| crystal | symmetry | theory | average Pb-site bond length (5 nearest neighbors) [Å] |
|---|---|---|---|
| Pb2TiF8 | C2/m | rVV10 | 2.497 |